Computed values

r²SCAN predicts that orthorhombic TiCoIrPt (space group Pmmm, #47) has a Ti-site V_zz of 1.43 ×10²¹ V/m², an EFG asymmetry parameter η at the Ti site of 0.82, a magnitude of the Ti quadrupole coupling constant of 8.52 MHz, a highest nuclear quadrupole resonance frequency of titanium of 1.70 MHz, a Co-site V_zz of 3.52 ×10²¹ V/m² and an EFG asymmetry parameter η at the Co site of 0.70.

r²SCAN+rVV10 predicts that monoclinic Rb3La2PmSe6 (space group C2/m, #12) has a splitting of the top two valence bands of 0.00 eV.